compound & symmetry & system & functional & remark & result \\
\hline
TiMo2Si2C5 & R3m & neutral Mo vacancy (site 2 of 2), 40-atom cell, from the pure elements & hybrid DFT (HSE06) & doubtful: it includes the strain energy of another functional's geometry & E$_f$ 2.72 eV \\
MgZn$_3$Se$_3$Te & R3m & Cu-on-Zn substitution (site 3 of 3), 1 out of 12 & DD-RSH-CAM & - & computed energy of the lowest unoccupied state relative to the highest occupied state 0.000 eV \\
RhPdAu$_7$ & Imm2 & - & DFT (PBEsol) & - & electronic DOS in a window of about ±0.4 eV centered on the Fermi energy 0.667 states/eV per atom; enthalpy of mixing ΔH$_{mix}$ from the I4/mmm end members RhPd$_8$ and RhAu$_8$ -22.73 meV per atom \\
Mg$_3$Zn$_2$Sn & P4/mmm & neutral Zn vacancy, supercell size: 54 atoms, reference: pure elements & DFT (r2SCAN) & - & E$_f$ 0.29 eV \\